amorphous Ga-Zn oxide (Ga:Zn = 2:1), O atom (bonded to 3 Ga; 3.41 Å from the defect) at an O vacancy (charge 0; the missing O was bonded to 2 Ga and 2 Zn; nearest metals Ga at 1.6 Å, Ga at 1.8 Å, Zn at 2.5 Å, Zn at 2.6 Å and Zn at 2.8 Å) / LAK on r²SCAN geometries (remark: such values missed their lab check; a learned potential made the glass) / quadrupole coupling C_Q of ¹⁷O 5.27 MHz
amorphous Ga-Zn oxide (Ga:Zn = 1:2), O atom (bonded to 1 Ga and 3 Zn; 2.56 Å from the defect) at an O vacancy holding two H (charge +2; as one H on metal and a hydroxyl; the missing O was bonded to 1 Ga and 3 Zn; nearest metals Ga at 1.7 Å, Zn at 2.3 Å, Zn at 2.8 Å, Zn at 3.0 Å and Zn at 3.4 Å) / LAK on r²SCAN geometries (remark: such values missed their lab check; a learned potential made the glass) / quadrupole coupling C_Q of ¹⁷O -2.46 MHz
amorphous indium-zinc oxide (5:1 In:Zn), O atom (bonded to 2 In and 1 Zn; 2.70 Å from the defect) at interstitial H (charge +1; as a hydroxyl; nearest metals Zn at 2.4 Å, In at 2.6 Å, In at 2.7 Å, In at 3.0 Å and In at 3.1 Å) / r2SCAN meta-GGA (remark: such values missed their lab check; a learned potential made the glass) / quadrupole coupling C_Q of ¹⁷O 4.62 MHz / field-gradient asymmetry η 0.26
amorphous gallium-zinc oxide (1:5 Ga:Zn), O atom (bonded to 1 Ga and 3 Zn; 2.90 Å from the defect) at an O vacancy holding one H (charge +1; as H on metal; the missing O was bonded to 1 Ga and 2 Zn; nearest metals Ga at 1.7 Å, Zn at 1.9 Å, Zn at 2.1 Å, Ga at 3.2 Å and Zn at 3.2 Å) / LAK on r²SCAN geometries (remark: such values missed their lab check; a learned potential made the glass) / quadrupole coupling C_Q of ¹⁷O -1.89 MHz